First-principles data

Q: What does hybrid DFT (HSE06) give for a Pd substitutional on Al (PdAl) in tetragonal InAlP2 (P-4m2)?
A: The nearest-neighbour Pd–P distance, charge state -2 is 2.39 Å and the off-center distance of the Pd dopant, charge state -2 is 0.01 Å.